Computed values

CsV2S2O in P4/mmm | HSE06 hybrid DFT | mean atomic volume: 20.0 Å^3/atom
LiAs3O8 in C2/m, #12 | HSE06 hybrid DFT | calculated Eg (direct): 3.186 eV
Y2NbVO8 in I-4m2, #119 | DFT (PBEsol) | formation enthalpy: -3.11 eV atom⁻¹
Sr2ReCdO6 in Fm-3m, #225 | DFT (PBEsol) | incompressibility: 139 GPa
Hf2SnSe6 in C2/m, #12 | HSE06 hybrid DFT | calculated band gap Eg: 1.00 eV
HgMoF6 in P63/mmc, #194 | DFT (PBEsol) | mean atomic volume: 19.7 Å^3/atom
Ag2Li2TiS4 in I-42m, #121, +2% uniaxial strain along [001] | WC | mean atomic volume: 20.4 Å^3/atom
BaPb2Te3 in P-3m1, #164, +1% biaxial strain in the (0001) plane | MACE-MPA-0 (machine-learned potential) | E(ε) − E(0): 1.192 meV atom⁻¹ | mean in-plane stress (negative in compression): 0.495 GPa
AuSi4Sb2 in C2/m, #12, +2% biaxial strain in the (001) plane | HISS | mean atomic volume: 22.0 Å^3/atom
Mg2GaBiO6 in R3, #146 | PBEsol+D3(BJ) | formation enthalpy: -1.97 eV atom⁻¹
Cd5SnS5Se in Cm, #8, on the lattice of Cd5ZnS5Se | GLLB-SC | electron effective mass: 0.51 mₑ
Sn4AtI7 in Cm, #8, on the lattice of Pb4AtI7 | rVV10 | hole conductivity effective mass (directional harmonic mean): 0.689 mₑ
CH7In3O in P-1, #2 | rVV10 | incompressibility: 9 GPa
Sn2Si5C4Ge3 in R3m, #160, at 1 GPa | r2SCAN meta-GGA | calculated band gap Eg: 0.00 eV
Cd3ZnS2Se2 in R-3m, #166 | N12 (remark: doubtful: it includes the strain energy of another functional's geometry) | formation enthalpy: -0.37 eV atom⁻¹
CsMnF6 in R-3m, #166, on the lattice of CsReF6 | r2SCAN meta-GGA | spin polarisation in the vicinity of the Fermi level: 100 % | highest spin moment of any atom: 2.068 Bohr magnetons